Calculated properties

Pb2Hf2Ge11O30(0001) surface in P-31m, against: GaN
functional: band alignment in DD-RSH-CAM (as a correction to r2SCAN+rVV10)
remark: about 1.6 eV less on a face of like energy
hole injection barrier from GaN (DD-RSH-CAM): 5.07 eV